Simulation summary

crystal, space group, theory, formation energy [eV/atom]
SrGa2H2, P-3m1, GGA-PBEsol, -0.47